DFT results

Crystal & System & Theory & Remark & Result \\
\hline
a-SiO$_{2}$ at a surface coverage of 4.1 OH/nm² & reaction O-H* + GaMe3 → O-GaMe2* + CH4 (first ligand exchange), periodic cell with a 1.45 nm² cross section & RPBE//r²SCAN+rVV10 & not checked against measurements; one patch of a glass that a learned potential made & binding energy of the reactant to the surface (negative if bound) 0.06 eV; ΔE from infinitely separated reactants to infinitely separated products -1.25 eV; energy of reaction ΔE$_{r}$ at the most favourable site studied (reactants and products both separated) -1.10 eV; net energy change for adsorption plus surface reaction, starting from separated reactants and excluding product desorption -1.13 eV; desorption energy of the gas-phase product -0.12 eV \\
Si(111), with one H on each top Si atom & etch step (*Si)SiI3 + H2O(g) → *SiH + SiI3(OH)(g) (H2O breaking the last Si-Si back bond), 1.15 nm² cell & HSE06-D3(BJ)//r²SCAN+rVV10 with a ωB97M-V cluster correction & not checked against measurements & adsorption energy ΔE$_{ads}$ of the unreacted species (more negative = more strongly bound) -0.19 eV; relative energy of the separated products (separated reactants = 0) -0.29 eV; energy of reaction from infinitely separated reactants to surface-bound products prior to desorption -0.83 eV; desorption energy of the gas-phase product 0.53 eV \\
OH/H-terminated Si$_{0.5}$Ge$_{0.5}$(100) (OH on Si and H on Ge in each dimer, alternating sides of the row) & etch step (*Ge)(*GeH)(*Si)Si(OH) + HCl(g) → (*Ge)(*GeH)(*Si)SiCl + H2O(g) (HCl replacing OH), Si site with initial bond lengths Si–O 1.66 Å, Si–Si 2.36 Å, Si–Ge 2.40 and 2.47 Å, cleavage of the 1.66 Å bond, 1.22 nm² surface cell & HSE06-D3(BJ)//r²SCAN+rVV10 with a ωB97M-V cluster correction & not checked against measurements; one random arrangement of the alloy & adsorption energy ΔE$_{ads}$ of the unreacted species (more negative = more strongly bound) -0.42 eV; relative energy of the separated products (separated reactants = 0) -0.25 eV; energy of reaction from infinitely separated reactants to surface-bound products prior to desorption -0.64 eV; desorption energy of the gas-phase product 0.39 eV \\
bare GaAs(110) & reaction HfCl4 → HfCl3* + Cl* (dissociative adsorption), 1.35 nm² cell & RPBE//r²SCAN+rVV10 & not checked against measurements & E$_{ads}$ of the unreacted molecule (negative = bound) 0.20 eV; reaction energy from separated reactants to product 0.63 eV \\
fluorine-passivated wurtzite ZnO(10-10) with 11.9 fluorine atoms per nm² & ligand transfer F* + GaCl3 → Cl* + GaFCl2, which hands Cl to a top Zn atom (originally bonded to 4 F and 1 O), lateral cell area of 1.34 nm² & HSE06-D3(BJ)//r²SCAN+rVV10 & not checked against measurements; the surface is metastable, as it has a lower form & adsorption energy E$_{ads}$ prior to reaction, with negative values for exothermic adsorption -1.15 eV; net reaction energy including product desorption, relative to the separated reactants, for the lowest-energy surface form found -0.27 eV \\